We ran transition-state theory on r2SCAN+rVV10 on bis(ethylcyclopentadienyl)ruthenium adsorbed on a full inhibitor layer of HCOOH (bound by HCOOH → CHO2* + ½ H2; 6.7 per nm²) on clean Cu(111) (1.48 nm² cell) (remark: not checked against measurements; with estimated vibrations) and found that its Arrhenius activation energy of molecular desorption (250 °C) is 0.87 eV, its log10 of the prefactor of molecular desorption in s⁻¹ (250 °C) is 18.2, its log10 of the rate constant of molecular desorption in s⁻¹ (150 °C) is 7.8, its log10 of the rate constant of molecular desorption in s⁻¹ (250 °C) is 9.8 and its log10 of the rate constant of molecular desorption in s⁻¹ (350 °C) is 11.2.

When tricarbonyl(trimethylenemethane)ruthenium adsorbed on a full inhibitor layer of methanesulfonic acid (bound by MeSO3H + OH* → CH3SO3* + H2O; 3.4 per nm²) on amorphous SiO₂ with 4.1×10¹⁴ OH/cm² (1.45 nm² cell) is calculated with transition-state theory on ωB97M-V//r2SCAN+rVV10 (remark: not checked against measurements; one patch of a glass that a learned potential made; the slab has a lower form; with estimated vibrations), the Arrhenius activation energy of molecular desorption (250 °C) is 0.61 eV, the log10 of the rate constant of molecular desorption in s⁻¹ (150 °C) is 10.3, the log10 of the rate constant of molecular desorption in s⁻¹ (250 °C) is 11.7 and the log10 of the rate constant of molecular desorption in s⁻¹ (350 °C) is 12.6.

When HfCl4 adsorbed on a full inhibitor layer of aniline (bound by aniline + OH* → C6H6N* + H2O; 4.2 per nm²) on amorphous HfO₂ with 6.7×10¹⁴ OH/cm² (1.19 nm² cell) is calculated with transition-state theory on r2SCAN+rVV10 (remark: not checked against measurements; one patch of a glass that a learned potential made; with estimated vibrations), the Arrhenius activation energy of molecular desorption (250 °C) is 0.64 eV, the log10 of the prefactor of molecular desorption in s⁻¹ (250 °C) is 19.0, the log10 of the rate constant of molecular desorption in s⁻¹ (150 °C) is 11.4 and the log10 of the rate constant of molecular desorption in s⁻¹ (250 °C) is 12.9.

We ran transition-state theory on optB88-vdW//r2SCAN+rVV10 on Mo(C6H6)2 adsorbed on a full inhibitor layer of aniline (bound by aniline → C6H6N* + ½ H2; 2.6 per nm²), less one molecule per cell, on clean Mo(110) (1.54 nm² cell) (remark: not checked against measurements; a structure isn't fully relaxed; with estimated vibrations) and found that its Arrhenius activation energy of molecular desorption (250 °C) is 1.37 eV, its log10 of the rate constant of molecular desorption in s⁻¹ (150 °C) is 1.4, its log10 of the rate constant of molecular desorption in s⁻¹ (250 °C) is 4.5 and its log10 of the rate constant of molecular desorption in s⁻¹ (350 °C) is 6.6.

We ran transition-state theory on r2SCAN+rVV10 on HfCl4 adsorbed on a full inhibitor layer of acetylacetone (enol) (bound by Hacac + NH2* → C5H7O2* + NH3; 3.4 per nm²), less one molecule per cell, on a-Si₃N₄ surface bearing 4.3 NH₂ groups and 4.3 NH groups per nm² (1.16 nm² cell) (remark: not checked against measurements; one patch of a glass that a learned potential made; the slab has a lower form; with estimated vibrations) and found that its Arrhenius activation energy of molecular desorption (250 °C) is 1.56 eV, its log10 of the prefactor of molecular desorption in s⁻¹ (250 °C) is 18.8, its log10 of the rate constant of molecular desorption in s⁻¹ (150 °C) is 0.2, its log10 of the rate constant of molecular desorption in s⁻¹ (250 °C) is 3.8 and its log10 of the rate constant of molecular desorption in s⁻¹ (350 °C) is 6.2.

We ran transition-state theory on HSE06-D3(BJ)//r2SCAN+rVV10 on bis(ethylbenzene)molybdenum adsorbed on a full inhibitor layer of butylphosphonic acid (bound by BuPO3H2 + OH* → PC4H10O3* + H2O; 5.4 per nm²), less one molecule per cell, on amorphous Al2O3 with 7.2 OH per nm² (1.11 nm² cell) (remark: not checked against measurements; crowded by its periodic images; one patch of a glass that a learned potential made; the reference layer relaxed to a lower form; the slab has a lower form; with estimated vibrations) and found that its Arrhenius activation energy of molecular desorption (250 °C) is 0.81 eV, its log10 of the rate constant of molecular desorption in s⁻¹ (150 °C) is 8.8, its log10 of the rate constant of molecular desorption in s⁻¹ (250 °C) is 10.6 and its log10 of the rate constant of molecular desorption in s⁻¹ (350 °C) is 11.9.

We ran transition-state theory on r2SCAN+rVV10 on CF3COOH adsorbed on clean W(110) (1.13 nm² cell) and found that its Arrhenius activation energy of molecular desorption (250 °C) is 2.46 eV, its log10 of the prefactor of molecular desorption in s⁻¹ (250 °C) is 18.7, its log10 of the rate constant of molecular desorption in s⁻¹ (150 °C) is -10.6, its log10 of the rate constant of molecular desorption in s⁻¹ (250 °C) is -5.0, its log10 of the rate constant of molecular desorption in s⁻¹ (350 °C) is -1.2 and its log10 of the rate constant of molecular desorption in s⁻¹ (450 °C) is 1.5.

When H2 adsorbed on a full inhibitor layer of acetylacetone (enol) (bound by Hacac → C5H7O2* + ½ H2; 2.5 per nm²) on bare Ru(0001) (1.57 nm² cell) is calculated with transition-state theory on rev-vdW-DF2//r2SCAN+rVV10 (remark: r2SCAN+rVV10 missed its lab check on layers' densities and losses; the adsorbed molecule has a nearly broken bond), the Arrhenius activation energy of molecular desorption (250 °C) is 0.24 eV, the log10 of the rate constant of molecular desorption in s⁻¹ (150 °C) is 12.2 and the log10 of the rate constant of molecular desorption in s⁻¹ (250 °C) is 12.8.

We ran transition-state theory on HSE06-D3(BJ)//r2SCAN+rVV10 on MoO2Br2 adsorbed on amorphous MoO3 with 4.1 OH per nm² (a model of molybdenum's native oxide) (1.46 nm² cell) (remark: not checked against measurements; one patch of a glass that a learned potential made) and found that its Arrhenius activation energy of molecular desorption (250 °C) is 0.73 eV, its log10 of the rate constant of molecular desorption in s⁻¹ (150 °C) is 9.1, its log10 of the rate constant of molecular desorption in s⁻¹ (250 °C) is 10.7, its log10 of the rate constant of molecular desorption in s⁻¹ (350 °C) is 11.8 and its log10 of the rate constant of molecular desorption in s⁻¹ (450 °C) is 12.6.

We ran transition-state theory on HSE06-D3(BJ)//r2SCAN+rVV10 on tricarbonyl(trimethylenemethane)ruthenium adsorbed on a full inhibitor layer of acetic acid (bound by AcOH + OH* → C2H3O2* + H2O; 3.4 per nm²) on amorphous WO₃ with 4.1 OH/nm² (model of the native oxide on W) (1.46 nm² cell) (remark: not checked against measurements; one patch of a glass that a learned potential made; with estimated vibrations) and found that its Arrhenius activation energy of molecular desorption (250 °C) is 0.65 eV, its log10 of the rate constant of molecular desorption in s⁻¹ (150 °C) is 9.8, its log10 of the rate constant of molecular desorption in s⁻¹ (250 °C) is 11.3 and its log10 of the rate constant of molecular desorption in s⁻¹ (350 °C) is 12.3.

When WF6 adsorbed on a full inhibitor layer of aniline (bound by aniline → C6H6N* + ½ H2; 4.5 per nm²) on clean (100) surface of TiN (1.78 nm² cell) is calculated with transition-state theory on r2SCAN+rVV10 (remark: not checked against measurements; with estimated vibrations), the Arrhenius activation energy of molecular desorption (400 °C) is 0.43 eV, the log10 of the prefactor of molecular desorption in s⁻¹ (400 °C) is 15.5, the log10 of the rate constant of molecular desorption in s⁻¹ (250 °C) is 11.3, the log10 of the rate constant of molecular desorption in s⁻¹ (400 °C) is 12.3 and the log10 of the rate constant of molecular desorption in s⁻¹ (550 °C) is 12.9.